{"formula": "amorphous Si₂₈B₆P₄O₇₅ (BPSG, 3 B : 2 P : 14 Si)", "case": "reaction P-O + HBr → P-Br + H-O of one molecule with one P-O bond, one selected 1.58 Å bond with a low TS and a low product, the attacked P bonded to 4 O, the leaving O bonded to 1 P and 1 Si at 137° to the bond", "xc": "rev-vdW-DF2 on r2SCAN+rVV10 geometries", "remark": "not checked against measurements; the glass is a bond-switching model", "E(pre-reaction complex) − E(empty glass) − E(free molecule) [eV]": -0.44}
{"formula": "non-crystalline Nb₂O₅", "case": "reaction Nb-O + H2 → Nb-H + H-O of one molecule with one Nb-O bond, single 3.99 Å bond picked for low TS energy, attacked Nb 6-fold coordinated by O, leaving O 2-fold coordinated by Nb with its other bonds at 55° and 167° to this one", "xc": "rev-vdW-DF2 on r2SCAN+rVV10 geometries", "remark": "not checked against measurements; a learned potential made the glass; other bonds change too; the search is unsure in glasses with a metal; counted from a lower form of the glass", "E(pre-reaction complex) − E(empty glass) − E(free molecule) [eV]": 0.06}
{"formula": "hydrogenated amorphous silicon carbide (SiC:H) with 42% H (modelled as Si40C44H60)", "case": "reaction Si-Si + H2S → Si-SH + H-Si of one molecule with one Si-Si bond, at one 2.21 Å bond picked for a low transition state, with the attacked Si bonded to 1 H, 2 C and 1 Si, and the leaving Si to 3 C and 1 Si at angles of 88°, 100° and 115° to the bond", "xc": "r2SCAN+rVV10", "remark": "not checked against measurements; the glass is a bond-switching model", "E(pre-reaction complex) − E(empty glass) − E(free molecule) [eV]": 0.04}